DFT results

The band of the O-H stretch of weakly hydrogen-bonded OH bonded to Si (2 modes per cell) at the reacting site after the step O-SiMe3* + HfCl4 → O-HfCl3* + SiMe3Cl (earlier: SiMe3(NMe2) binds at O-H and loses NMe2 as HNMe2) on SiO2(101) (α-cristobalite, 4.9 single silanols/nm²) (slab model with a cell area of 1.6 nm²) was studied in r²SCAN+rVV10 (remark: such values missed their lab check in r2SCAN+rVV10; the product may have lower forms; rough for a hydrogen-bonded group), where its anharmonic wavenumber (Morse estimate) equals 3585 cm-1.